Calculated properties

At the r2SCAN ΔSCF on r2SCAN+rVV10 geometries level, a Si atom (bonded to 4 O, and to O of the surface) of intact adsorbed Si(OEt)4 on bare MgO(100) (coverage 0.71 per nm²) (remark: not checked against measurements) shows a core-level Si 2p3/2 binding-energy shift (relative to Si bonded to 4 O in gaseous Si(OEt)4) of -0.39 eV, an initial-state part of the Si 2p3/2 shift (relative to Si bonded to 4 O in gaseous Si(OEt)4) of 0.78 eV and a final-state (screening) part of the Si 2p3/2 shift (relative to Si bonded to 4 O in gaseous Si(OEt)4) of -1.17 eV.

According to HSE06 ΔSCF on r2SCAN+rVV10 geometries, a Si atom (bonded to 3 C and Cl) of intact adsorbed SiMe3Cl on bare zinc-blende ZnS(110) (0.82 nm⁻² coverage) (remark: not checked against measurements) has a Si 2p3/2 CLS (ref.: Si bonded to 3 C and 1 Cl in gas-phase TMSCl) of 0.00 eV.

At the r2SCAN ΔSCF on r2SCAN+rVV10 geometries level, a Si atom (bonded to 3 C and Cl) of intact adsorbed SiMe3Cl on surface-fluorinated monoclinic HfO2(001) bearing 7.6 bridging fluorine atoms per square nanometer (0.95 nm⁻² coverage) (remark: not checked against measurements; one of several forms of this termination; the surface is metastable, as it has a lower form; at best metastable, as a reacted form is lower) shows a Si 2p3/2 CLS (ref.: Si bonded to 3 C and 1 Cl in gas-phase TMSCl) of 0.25 eV, an initial-state component of the Si 2p3/2 core-level shift (CLS) with respect to Si bonded to 3 C and Cl in the free SiMe3Cl molecule of 1.18 eV and a screening part of the silicon 2p3/2 chemical shift, ref. Si bound to 3 C and Cl in gaseous TMCS of -0.93 eV.

According to HSE06 ΔSCF on r2SCAN+rVV10 geometries, a Si atom (in C3H9Si; bonded to 3 C, and to F of the surface) of reacted SiMe3Cl (split into C3H9Si (on F) and Cl (on Ga)) on β-Ga2O3(010) fluorinated with 2.9 terminal F and 8.7 bridging F per nm² (0.73 nm⁻² coverage) (remark: not checked against measurements; the surface is metastable, as it has a lower form; other products may be lower) has a Si 2p3/2 CLS (ref.: Si bonded to 3 C and 1 Cl in gas-phase TMSCl) of 0.61 eV.